Simulation summary

MnPtGeSi (P21) by PBEsol => V/N 13.7 Å³ per atom
N5 Nb1 Zr4 (I4/mmm, no. 139) by MACE-MPA-0 (machine-learned potential) => V/N 12.0 Å³ per atom